Within DFT-r2SCAN, LiSrAmTeO6 (space group Pc) is found to have an effective density of states in the valence band at room temperature of 1.3e+20 cm^-3, a splitting between the top valence band and the next same-spin band of 0.10 eV and an energy separation between the spin-up and spin-down valence-band maxima of 1.86 eV.

Within r2SCAN+U, MnRhSnO6 (manganese rhodium tin oxide) (space group P42nm, #102) is found to have an effective density of states in the valence band at room temperature of 4.4e+20 cm^-3, a splitting between the top valence band and the next same-spin band of 0.00 eV and an energy separation between the spin-up and spin-down valence-band maxima of 0.30 eV.

CaPbCu2F8 (calcium lead copper fluoride) (space group I-4, #82) was studied in DFT-r2SCAN, where its effective density of states in the valence band at room temperature equals 5.1e+20 cm^-3, its splitting between the top valence band and the next same-spin band equals 0.20 eV and its energy separation between the spin-up and spin-down valence-band maxima equals 0.24 eV.

Within DFT-r2SCAN, CaAc2RhO6 (calcium actinium rhodium oxide) (space group P21/c, #14) is found to have an effective density of states in the valence band at room temperature of 4.2e+20 cm^-3, a splitting between the top valence band and the next same-spin band of 0.00 eV and an energy separation between the spin-up and spin-down valence-band maxima of 0.22 eV.